Simulation summary

Within r2SCAN+rVV10, wurtzite AlN co-doped with 4.17% C and 4.17% O on the anion sublattice (σ = 0, Al48C2N44O2 supercell) is found to have a longitudinal sound speed along c at open circuit of 11.00 km/s. wurtzite GaN with Zn on 16.7% of the cation sites and Zr on 16.7% of the cation sites (stress-free, one quasi-random Ga32Zn8Zr8N48 cell) was studied in GGA-PBEsol (remark: not checked against measurements), where its longitudinal sound speed along c at open circuit equals 6.79 km/s. wurtzite-structure GaN containing 12.5 at.% calcium and 12.5 at.% tin relative to total cations (unstressed, disorder represented by a single Ga36Ca6Sn6N48 quasirandom cell) was studied in r2SCAN+rVV10 (remark: not checked against measurements), where its longitudinal sound speed along c at open circuit equals 7.14 km/s. wurtzite-structure GaN containing 12.5 at.% magnesium and 12.5 at.% zirconium relative to total cations (unstressed, disorder represented by a single Ga36Mg6Zr6N48 quasirandom cell) was studied in GGA-PBEsol (remark: not checked against measurements), where its longitudinal sound speed along c at open circuit equals 6.99 km/s. cation-deficient wurtzite GaN with 2.08% of cation sites vacant to compensate Ge on 6.25% of cation sites (unstressed, disorder represented by a single Ga44Ge3N48 quasirandom cell) was studied in HSE (remark: not checked against measurements), where its longitudinal sound speed along c at open circuit equals 8.05 km/s. wurtzite AlN containing 29.2 at.% scandium relative to total cations (unstressed, disorder represented by a single Al34Sc14N48 quasirandom cell) was studied in r2SCAN+rVV10, where its longitudinal sound speed along c at open circuit equals 9.16 km/s. wurtzite-structure Al0.75Sc0.25N containing 2.08 at.% magnesium and 2.08 at.% hafnium relative to total cations (unstressed, disorder represented by a single Al34Sc12HfMgN48 quasirandom cell) was studied in LDA, where its longitudinal sound speed along c at open circuit equals 8.74 km/s. Within GGA-PBEsol, cation-deficient wurtzite Al0.67Sc0.33N with 2.08% of cation sites vacant to compensate Ge on 6.25% of cation sites (unstressed, disorder represented by a single Al28Sc16Ge3N48 quasirandom cell) is found to have a longitudinal sound speed along c at open circuit of 8.15 km/s. Within LDA, wurtzite-structure GaN containing 4.17 at.% lithium and 4.17 at.% phosphorus relative to total cations (unstressed, disorder represented by a single Ga44Li2P2N48 quasirandom cell) (remark: not checked against measurements) is found to have a longitudinal sound speed along c at open circuit of 8.07 km/s. Within LDA, wurtzite Al0.67Sc0.33N doped with Zn on 6.25% of cation sites and charge-compensated by vacancies on 2.08% of the N sites (unstressed, disorder represented by a single Al29Sc16Zn3N47 quasirandom cell) is found to have a longitudinal sound speed along c at open circuit of 8.20 km/s. wurtzite Ga0.75Sc0.25N containing 4.17 at.% boron relative to total cations (unstressed, disorder represented by a single Ga34Sc12B2N48 quasirandom cell) was studied in r²SCAN (remark: not checked against measurements), where its longitudinal sound speed along c at open circuit equals 7.34 km/s. wurtzite GaN containing 33.3 at.% scandium relative to total cations ((0001) growth plane, +1% biaxial strain, disorder represented by a single quasi-random Ga32Sc16N48 supercell) was studied in LDA (remark: not checked against measurements), where its longitudinal sound speed along c at open circuit equals 6.85 km/s.